Calculated properties

1. FeAl2 [Pnma]: r2SCAN meta-GGA magnetization M 0.00 μB per atom